First-principles data

## Co3Pd (P-6m2)
r2SCAN results
magnetic moment at the Pd site: 0.31 μB

## Rb<sub>2</sub>CaNpO<sub>6</sub> (Fm-3m)
r2SCAN results
magnetic moment at the O site: 0.16 μB

## Cs2KCr2Br7 (I4/mmm)
r2SCAN+U+rVV10 results
magnetic moment at the Cr site: 3.68 μB

## K<sub>2</sub>CuPu<sub>3</sub>O<sub>12</sub> (P-1)
r2SCAN+U results
magnetic moment at the Cu site: 0.55 μB

## RbCr<sub>4</sub>TiSe<sub>8</sub> (C2/m)
r2SCAN results
magnetic moment at the Ti site: 0.68 μB

## LaCrPuO<sub>6</sub> (P-31c)
r2SCAN results
magnetic moment at the Cr site: 2.20 μB
magnetic moment at the Pu site: 2.37 μB
magnetic moment at the O site: -0.07 μB

## Ni<sub>2</sub>Pt (Pnma)
r2SCAN results
magnetic moment at the Pt site: 0.37 μB

## FePt<sub>3</sub> (Pmmn)
r2SCAN results
magnetic moment at the Fe site: 3.49 μB
experimental value: FePt3 (Cu3Au type, Pm-3m): ordered moment = 3.3 μB (for Fe, atomically ordered, neutron diffraction)

## CoPd<sub>12</sub>Cu<sub>3</sub> (P4/mmm)
r2SCAN results
magnetic moment at the Co site: 2.35 μB

## Fe<sub>5</sub>Zn (Cmmm)
r2SCAN results
magnetic moment at the Zn site: -0.10 μB

## LaPuBr<sub>6</sub> (R-3)
r2SCAN+rVV10 results
magnetic moment at the Pu site: 4.80 μB

## VNi<sub>12</sub>Cu<sub>3</sub> (P4/mmm)
r2SCAN results
magnetic moment at the V site: -0.21 μB

## PbInMoF<sub>6</sub> (P-31c)
r2SCAN+U results
magnetic moment at the Mo site: 1.76 μB

## Ta4VTe4 (Pbam)
r2SCAN+rVV10 results
magnetic moment at the V site: 0.20 μB

## YMg<sub>14</sub>Zr (P-6m2)
r2SCAN results
magnetic moment at the Y site: 0.16 μB
magnetic moment at the Zr site: 0.49 μB

## CaFeV(P2O7)2 (P1)
r2SCAN+U results
magnetic moment at the Fe site: 4.02 μB
magnetic moment at the V site: -1.54 μB

## CsCaNpBr6 (P-31c)
r2SCAN+rVV10 results
magnetic moment at the Np site: 3.76 μB

## ScCo<sub>5</sub>Zn<sub>7</sub> (Imm2)
r2SCAN results
magnetic moment at the Sc site: -0.10 μB

## Y<sub>3</sub>VCo<sub>8</sub> (R3m)
r2SCAN results
magnetic moment at the V site: -1.28 μB

## KBe<sub>2</sub>CrF<sub>8</sub> (R-3)
r2SCAN+U results
magnetic moment at the Cr site: 2.42 μB

## CuSiF6·4H2O (P21/c)
r2SCAN+rVV10 results
magnetic moment at the Cu site: 0.75 μB

## C<sub>26</sub>H<sub>24</sub>Cl<sub>2</sub>CoN<sub>4</sub>O<sub>8</sub> (P-1)
r2SCAN+rVV10 results
magnetic moment at the Co site: 2.60 μB

## YCo<sub>3</sub>Ni<sub>2</sub> (P6/mmm)
r2SCAN results
magnetic moment at the Y site: -0.19 μB
magnetic moment at the Co site: 1.87 μB
magnetic moment at the Ni site: 0.59 μB

## Pa<sub>2</sub>NHSe<sub>2</sub> (Ibam)
r2SCAN results
magnetic moment at the Pa site: 0.69 μB
magnetic moment at the N site: -0.05 μB
magnetic moment at the H site: 0.03 μB
magnetic moment at the Se site: -0.03 μB